| Compound | Space group | Theory | ħω_p [eV] | Root-mean-square Fermi velocity [×10⁵ m/s] | ρ0 × λ [×10⁻¹⁶ Ω m²] | Lowest plasma frequency ωp [eV] | Maximum plasma energy ħω_p [eV] | Best-axis ρλ [×10⁻¹⁶ Ω m²] |
|---|---|---|---|---|---|---|---|---|
| HfZr2Pt9 | P4/mmm | DFT-r2SCAN | 2.23 | 6.26 | 74.4 | 2.17 | 2.26 | 73.3 |
| Ca4Rh3 | C2/c | DFT-r2SCAN | 2.22 | 2.55 | 28.7 | 1.86 | 2.50 | 21.6 |
| SbAs₂ | C2/m, no. 12 | r2SCAN+rVV10 | 3.31 | 9.31 | 44.0 | 0.74 | 5.59 | 15.7 |
| Y₂Pd₃Si₂ | C2/m, no. 12 | DFT-r2SCAN | 3.54 | 4.22 | 17.7 | 2.18 | 4.77 | 10.2 |